Calculated properties

1. TiSn₂O₄ (space group P4₂/mbc): r2SCAN meta-GGA ΔH_f -2.20 eV atom⁻¹
2. Y₂NbO₅ (space group P1̄): r2SCAN meta-GGA ΔH_f -3.22 eV atom⁻¹
3. Y₂TaS₅ (space group P1̄): r2SCAN+rVV10 ΔH_f -1.91 eV atom⁻¹
4. Zr2GeO6 (space group P21/c): r2SCAN meta-GGA ΔH_f -3.08 eV atom⁻¹
5. FeGeS₂ (space group P4̄): r2SCAN+rVV10 ΔH_f -0.38 eV atom⁻¹
6. Mg2Ti(CN2)N2 (space group P63/mmc): r2SCAN+rVV10 ΔH_f -1.18 eV atom⁻¹
7. RhZrSbSe₅ (space group C2/m): r2SCAN+rVV10 ΔH_f -0.84 eV atom⁻¹
8. SnMo₃SiN₅ (space group P1̄): r2SCAN+rVV10 ΔH_f -0.74 eV atom⁻¹
9. InSbSiSe₅ (space group P1̄): r2SCAN+rVV10 ΔH_f -0.48 eV atom⁻¹
10. Fe₃AsO₆ (space group Cm): r2SCAN+U ΔH_f -1.42 eV atom⁻¹
11. Cu₂₃BeAl₈ (space group Fm3̄m): r2SCAN meta-GGA ΔH_f -0.18 eV atom⁻¹
12. AgCuSF6 (space group P1): r2SCAN+rVV10 ΔH_f -1.61 eV atom⁻¹
13. HfV₂O₅ (space group P2₁/c): r2SCAN+U+rVV10 ΔH_f -3.01 eV atom⁻¹
14. Li₄BaTe₃ (space group P4/mmm): r2SCAN+rVV10 ΔH_f -1.39 eV atom⁻¹
15. RbTlGe₂Te₃ (space group P2₁3): r2SCAN+rVV10 ΔH_f -0.35 eV atom⁻¹
16. NbVN₂ (space group P6₃/mmc): DFT (PBEsol) ΔH_f -1.20 eV atom⁻¹